| compound | system | theory | remark | mean d(C-W) of the bonds to the surface [Å] | mean d(N-W) of the bonds to the surface [Å] | mean net Bader charge of the largest adsorbed fragment per molecule [e] | change in the surface-normal dipole moment per cell compared with the uninhibited surface, positive if its positive end is on the vacuum side [e Å] |
|---|---|---|---|---|---|---|---|
| W (110), bare | inhibitor layer of 1,2,4-triazole (bound by triazole → C2H3N3*), 1.48 nm² supercell, coverage of 0.7 molecules/nm² | r2SCAN+rVV10 | sensitive to the site | 2.39 | 2.15 | -2.26 | 0.50 |